* ZnInPSe (R3m, No. 160), start: r²SCAN: GW (G0W0 from r²SCAN) computed bandgap 1.88 eV
* Li2Mo3S4 (P1, No. 1): r2SCAN meta-GGA bulk elastic modulus 74 GPa
* La16MgCu15Sb32 (I-42m): r²SCAN+rVV10 E_form -0.85 eV atom⁻¹
* Pt7InGe2 (I4/mmm, No. 139): r2SCAN meta-GGA theoretical density 16.47 g/cm3, formation energy ΔE_cp relative to the most competing phases 4 meV per atom, atomization energy per atom 5.43 eV atom⁻¹, density of states at the Fermi level 0.34 per eV per atom
* CoSbS (P2_13, No. 198): r2SCAN meta-GGA bulk elastic modulus 119 GPa
* Pt6Si5 (P2_1/m, No. 11), (21-3) surface plane: RPBE vacuum work function 4.90 eV
* ZrAl8C7 (R-3m), (0001) surface: r2SCAN meta-GGA (remark: on the second side of (0001), C next to Al, H to C) CH4 dissociated-state energy with the fragments next to each other (r2SCAN meta-GGA) 0.61 eV
* Ca2CoMoO6 (C2/m): r²SCAN+U theoretical density 4.72 g/cm3, formation energy ΔE_cp relative to the most competing phases 29 meV per atom
* TaMo4Si3 (I4/mcm, No. 140), (111) surface plane: r2SCAN meta-GGA vacuum work function 4.32 eV
* ordered Hf0.875Ti0.125O2 (P1, No. 1), no spin: r²SCAN0 theoretical density 9.58 g/cm3
* ZrIrSi (Pnma, No. 62), (112) surface plane, slab: large: RPBE RPBE-calculated hydrogen adsorption energy ΔE_H* -0.774 eV
* MgHfIn2 (P4/mmm): r2SCAN meta-GGA theoretical density 8.52 g/cm3, formation energy ΔE_cp relative to the most competing phases 4 meV per atom, atomization energy per atom 3.46 eV atom⁻¹, density of states at the Fermi level 0.31 per eV per atom
* CdPbSbP (Cc, No. 9): r²SCAN+rVV10 theoretical density 6.33 g/cm3, formation energy ΔE_cp relative to the most competing phases 164 meV per atom, atomization energy per atom 2.63 eV atom⁻¹, density of states at the Fermi level 0.01 per eV per atom
* Y4Pt3Ga (Pmm2, No. 25): r2SCAN meta-GGA E_form -1.19 eV atom⁻¹
* FeRh2Se4 (C2/m, No. 12): r²SCAN+rVV10 theoretical density 7.31 g/cm3, formation energy ΔE_cp relative to the most competing phases 41 meV per atom, atomization energy per atom 4.35 eV atom⁻¹, density of states at the Fermi level 0.05 per eV per atom
* Sr4Sn11MoO16 (P1, No. 1): r2SCAN meta-GGA bulk elastic modulus 35 GPa